formula  functional  remark  thermochemical threshold energy at 0 K [eV]
GaI⁻ + Cl dissociation channel of electron attachment to an isolated GaClI molecule  B2GP-PLYP-D3(BJ)//ωB97X-D3(BJ)  not checked against measurements  1.72